Simulation summary

compound	symmetry	system	functional	remark	result
beta-Ga2O3	C2/m	Mo on Ga's site, in its lowest form at each charge	HSE06	not checked against measurements	E(2+/+) - E_VBM 2.07 eV; d(ET − EV)/dp, +2/+1 level 3 meV/GPa; linear pressure coefficient of E_CBM − ε(+2/+1) 44 meV/GPa
free-standing 2H-WS₂ monolayer with an H interstitial inside the layer	-	-	r2SCAN+rVV10 + spin-orbit coupling	depends on the cell's size; the same atoms are lower as another defect; such values missed their lab check	E(0/-) - E_VBM 1.97 eV; E_CBM - E(0/-) -0.26 eV; (0/-1) charge transition level relative to the vacuum level -3.75 eV